[PET-OMat-S (machine-learned potential)] C2H6Mg in P21/c (remark: doubtful: it includes the strain energy of another functional's geometry): heat of formation = -0.1 eV/atom